Simulation summary

formula	space group	case	method	average outward displacement of the defect's nearest neighbors [Å]	maximum host-atom displacement [Å]
ZrRuSi	Cc	neutral Si vacancy (next to 3 Ru and 6 Zr), 36-atom cell	r2SCAN	-0.047	0.228
ordered In0.4Al0.6N	I-4m2	neutral nitrogen vacancy (V(N)) (site 3 of 3), supercell of 50 atoms	r2SCAN	0.025	0.259
Pd12Ag3Cu	P4/mmm	neutral palladium vacancy (V(Pd)) (site 2 of 5), supercell of 32 atoms	r2SCAN	-0.019	0.030
YTl2BiS4	P2/m	neutral S-on-Bi antisite, 32-atom cell	r2SCAN	0.026	0.428
CaYNi2As2	P63/mmc	neutral yttrium vacancy (V(Y)), supercell of 36 atoms	r2SCAN	-0.008	0.055
Sc2Ga2GeO8	C2/m	neutral oxygen vacancy (V(O)) (next to 3 Ga and 1 Sc), supercell of 26 atoms	HSE06	-0.068	0.821
In5AlP4As2	Pm	neutral Al-on-P antisite (site 4 of 4), 24-atom cell	r2SCAN	0.116	0.267
Lu4Ru7Ge6	Im-3m	neutral ruthenium-on-lutetium antisite (Ru(Lu)), supercell of 34 atoms	r2SCAN	-0.095	0.166